First-principles data

Formula & Space group & System & Functional & Result \\
\hline
P2S3 & P21/c & - & PBE0 & calculated band gap 3.90 eV \\
hexagonal B$_{6}$CrMn$_{2}$ & P6/mmm & - & MACE-MPA-0 (machine-learned potential) & shear modulus (Hill average) 190.2 GPa; Young's modulus (Hill average) 450.4 GPa; elastic constant C11 578.3 GPa; elastic constant C12 151.1 GPa; elastic constant C13 104.6 GPa; elastic constant C33 342.2 GPa \\
ZrTiSSe3 & Pm & - & r²SCAN+rVV10 & density 4.864 g/cm³; mean distance to the nearest neighbour 2.530 Å; lattice constant a 6.059 Å; lattice constant b 3.642 Å; lattice constant c 6.312 Å; β of the conventional cell 90.16 ° \\
trigonal S$_{5}$SnTeV$_{2}$ & P3m1 & +1.5% equibiaxial strain in (0001) & r²SCAN+D3(BJ) & volume 20.7 Å³ per atom \\